Computed values

Within DFT (LDA), Hf3ZrS5Se3 in Pm is found to have a hole effective mass (harmonic mean over directions) of 0.273 m0.

AlB5N6 in Cm (+0.8% biaxial strain in the (001) plane) was studied in DFT (LDA) (remark: doubtful), where its hole effective mass (harmonic mean over directions) equals 1.112 m0.

Within TPSS, InGa3Al2P6 in P3m1 is found to have a hole effective mass (harmonic mean over directions) of 0.355 m0.

GaAlO3 in Cm (+3% uniaxial strain along [001], other dimensions held) was studied in DFT-PBEsol, where its hole effective mass (harmonic mean over directions) equals 3.443 m0, its strain energy E_s equals 9.059 meV atom⁻¹ and its applied uniaxial stress (σ > 0 for tension) equals 9.992 GPa.

Be3CdO4 in I-42m (on the lattice of Be3MgO4) was studied in DFT (r2SCAN) (remark: doubtful), where its hole effective mass (harmonic mean over directions) equals 1.101 m0.

Within DFT-PBE, Rb6TlAlO6 in Cm (remark: doubtful) is found to have a hole effective mass (harmonic mean over directions) of 9.335 m0.

SrZrO2Te in P4/mmm was studied in DFT (LDA) (remark: doubtful), where its hole effective mass (harmonic mean over directions) equals 1.723 m0.

Within DFT-PBEsol, YGa5Al2O12 in R3 is found to have a hole effective mass (harmonic mean over directions) of 3.106 m0.

CuAlTi2O6 in R3 (-2.25% biaxial strain in the (0001) plane) was studied in rev-vdW-DF2 (remark: doubtful), where its hole effective mass (harmonic mean over directions) equals 3.626 m0.

Mg2SnSiN4 in I-4 (+0.8% uniaxial strain along [001]) was studied in DFT-PBE, where its hole effective mass (harmonic mean over directions) equals 1.116 m0, its strain energy E_s equals 0.218 meV atom⁻¹ and its applied uniaxial stress (σ > 0 for tension) equals 0.729 GPa.

Within revPBE, GeSi5N8 in Pm (+3% biaxial strain in the (001) plane, other dimensions held) is found to have a hole effective mass (harmonic mean over directions) of 1.064 m0.

cristobalite-type BPO4 in I-4 was studied in WC (remark: doubtful), where its hole effective mass (harmonic mean over directions) equals 3.689 m0.